crystal, case, method, remark, result
aqueous oxidation of the Ge-Ge bond of GeH3-GeH3 (a cluster model of germanium) by peracetic acid, "3 extra explicit waters, c(etchant) = 1 mol/L, oxidation in one step", ωB97M-V/C-PCM//B3LYP-D4, "this method missed its lab check; probably too high, as this functional overestimates saddles with a long O-O bond", "Gibbs energy of the transition state relative to the separated reactants (2 Ge-O bonds form, Ge-Ge breaks and O-O breaks, 25 °C) 163.2 kJ/mol"
Ge(001) 2×1 surface without co-adsorbates, "reaction In(CH3)2* → InCH3* + CH3* (decomposition of an adsorbed fragment; the group's CH3 moves to a surface Ge atom that is bonded to its site, and its In atom bonds to a surface Ge atom that is two bonds from its site) at neighbouring atoms of two dimers in one row (Ge-In(CH3)2 and Ge-CH3), slab model with a 2.56 nm² lateral cell", HSE06-D3(BJ)//r²SCAN+rVV10, r2SCAN+rVV10 missed its lab check on barriers; a lower path may exist; the surface rearranged as it relaxed, barrier height 0.77 eV; reverse barrier 1.72 eV
aqueous cleavage of the Si-Si bond of Si(BH3⁻)(SiH3)(OH)-SiH3 (a cluster model of silicon with boron) by F⁻, "3 additional explicit water molecules, 1 M etchant, direct pathway without adduct formation", B3LYP-D4/C-PCM, this method missed its lab check; continuum solvation is poor at so high a charge, free energy difference at 25 °C between the two points that fix the ωB97M-V barrier (upper minus lower) 103.3 kJ mol⁻¹
a shorted capacitor of tetragonal (P4mm) KNbO3 (001) between Co-ended CoAl(001) electrodes, "17 cation planes thick, ending in KO, CsCl-type CoAl strained to fit the film, abrupt single-domain model", PBEsol on r²SCAN+rVV10 geometries, "the same calculation in r2SCAN+rVV10 missed its lab check; sensitive to spin; carriers spilled into the film in r2SCAN+rVV10, so barriers and fields reflect a pinned band edge, not the interface; includes any change in the interface's bonding", ferroelectric modulation of the electron barrier height (polarisation away from minus towards the electrode) 0.64 eV